According to HSE06, interstitial Ta in HfO2 [Pca21] (with the pure elements as reservoirs) (remark: a lower state may be missing; an unsure finite-size correction; a hybrid suits this metal reservoir poorly; not checked against measurements) has a defect formation energy at the valence band maximum (q = +5) of -10.23 eV.